| Compound | Space group | System | measured | Method | Result |
|---|---|---|---|---|---|
| GeSb2S2Te2 | I-4m2 | - | - | PET-OMat-S (machine-learned potential) | lowest zone-centre optic mode frequency (negative when imaginary) -184.4 1/cm |
| In4PAs2Sb | Pmm2 | - | - | GFN1-xTB (tight binding) | lowest zone-centre optic mode frequency (negative when imaginary) -25.34 1/cm |
| hexagonal WMoTe4 (tungsten molybdenum telluride) | No. 187 | -0.75% biaxial strain in the (0001) plane | - | rev-vdW-DF2 | lowest zone-centre optic mode frequency (negative when imaginary) 23.94 1/cm |
| YNbO4 | Cmmm | - | - | PET-OMat-S (machine-learned potential) | lowest zone-centre optic mode frequency (negative when imaginary) -216.7 1/cm |
| Mg3SSe2 | Imm2 | - | - | DFT-PBEsol | lowest zone-centre optic mode frequency (negative when imaginary) 69.45 1/cm; mean electronic dielectric constant ε_∞ 4.542; n_∞ (orientational average) 2.131 |
| zinc blende HgSe | No. 216 | +1.5% biaxial strain in the (001) plane, other dimensions held | - | DFT-r2SCAN | lowest zone-centre optic mode frequency (negative when imaginary) 104.9 1/cm |
| tetragonal CaF2 (calcium fluoride) | No. 136 | +3.6% biaxial strain in the (001) plane | CaF2 (Fm-3m): size of the birefringence 0.0025 (evaporated film, from columnar microstructure, optic axis normal to film); unstrained CaF2 (Fm-3m): electronic permittivity 2.04; unstrained CaF2 (fluorite): refractive index 1.433 (red light) | DFT (LDA) | lowest zone-centre optic mode frequency (negative when imaginary) 76.30 1/cm; mean electronic dielectric constant ε_∞ 2.137; n_∞ (orientational average) 1.462; birefringence Δn (n_e − n_o) 0.031 |
| tetragonal AlO4P | No. 82 | -1.5% biaxial strain in the (001) plane | - | MACE-MPA-0 (machine-learned potential) | lowest zone-centre optic mode frequency (negative when imaginary) 117.1 1/cm |
| hexagonal Ta2Nb3N5 (tantalum niobium nitride) | No. 187 | - | - | SevenNet-l3i5 (machine-learned potential) | lowest zone-centre optic mode frequency (negative when imaginary) 85.97 1/cm |
| trigonal Cd3S2Te | No. 156 | - | - | PET-OMAD-S (machine-learned potential) | lowest zone-centre optic mode frequency (negative when imaginary) 14.36 1/cm |
| MgZn2O3 | Imm2 | - | - | DFT-PBEsol | lowest zone-centre optic mode frequency (negative when imaginary) 115.2 1/cm; mean electronic dielectric constant ε_∞ 4.163; n_∞ (orientational average) 2.040 |
| rhombohedral GeSi3 | No. 160 | -3% biaxial strain in the (0001) plane | - | DFT-PBEsol | lowest zone-centre optic mode frequency (negative when imaginary) 87.56 1/cm |
| Sr2PbTiO6 | P4/mmm | - | - | MACE-MPA-0 (machine-learned potential) | lowest zone-centre optic mode frequency (negative when imaginary) -236.4 1/cm |
| cubic Br6K2Se | No. 225 | at 2 GPa | - | MACE-MPA-0 (machine-learned potential) | lowest zone-centre optic mode frequency (negative when imaginary) -31.68 1/cm |
| monoclinic Ge11Si | No. 8 | - | - | DFT-PBEsol | lowest zone-centre optic mode frequency (negative when imaginary) 56.80 1/cm |
| In2CuSn3 | P63/mmc | - | - | MACE-MPA-0 (machine-learned potential) | lowest zone-centre optic mode frequency (negative when imaginary) 23.14 1/cm |